At the r²SCAN level, Ca8RhAg2 (C2/m) shows an average Ca Bader charge of 1.00 e, an average Rh Bader charge of -2.87 e and an average Ag Bader charge of -2.40 e.

At the r²SCAN+rVV10 shifted to the HSE06 gap level, vanadium oxytrifluoride (P21/c) shows a direct optical absorption onset E_onset at 1 μm⁻¹ of 5.42 eV, a computed energy difference ΔE (absorption onset minus band gap) of 0.07 eV, a direct optical absorption onset E_onset at 10 μm⁻¹ of 5.67 eV, a direct contribution to the absorption coefficient at 589 nm of 0.00 per μm and an ideal solar conversion efficiency of a 0.5 micron thick PV cell without phonon-assisted absorption of 0.0 %.